DFT results

B3LYP predicts that MgZnSi2N4 (space group Pc) (remark: doubtful: it includes the strain energy of another functional's geometry) has an enthalpy of mixing ΔH_mix from the Pna21 end members ZnSiN2 and MgSiN2 of -5.535 meV per atom.